DFT results

mBEEF gives a Sr atom occupying a La lattice site (next to 3 As and 3 Se) in As4 La8 P1 Se3 (R-3m) (site fraction 1/16) (remark: doubtful: it includes the strain energy of another functional's geometry) an energy of substitution of 0.22 eV.

DFT (r2SCAN) predicts that S substituting for Sb in a sheet of SbSeO (1 in 10) (remark: doubtful: it includes the strain energy of another functional's geometry) has an energy of substitution of 2.12 eV.